When Ta₃MoIr₈Co₄ intermetallic (Cm) is calculated with DFT-HSE06, the density of states within about 0.4 eV of the Fermi level is 0.411 states/eV per atom and the energy of mixing from TaIr2Co and MoIr2Co in the Ama2 structure is -4.464 meV/atom.

We ran DFT-PBEsol on a (112̄0) surface slab of nickel gold tin antimonide (NiAuSnSb) (around 10 Å in thickness, indices relative to the ordered structure's axes, outermost Sn exchanged for Pb) and found that its mean distance to the nearest neighbour is 2.574 Å, its height between the outermost atoms is 8.584 Å and its distance from a replaced site to the nearest atom of the rest of the film is 2.703 Å.

When Mg substituting for Sc in ScRh3C (Pm-3m) (1 in 8) is calculated with vdW-DF2 (remark: doubtful), the net spin moment of the cell is 0.001 μB and the largest spin moment on one atom is 0.000 μB.

We ran r2SCAN+rVV10 on SrCaAuP (Cm) and found that its volume is 29 Å³ per atom.